Computed values

crystal	symmetry	case	method	remark	adsorption energy of NH3 on a metal or metalloid ion [eV]
MgO3Zr(11-20)	No. 161	-	r2SCAN	-	-1.23
Co3Cu3O12Te2(02-21)	No. 148	on: cation	r²SCAN+U	with the NH3 split	-2.51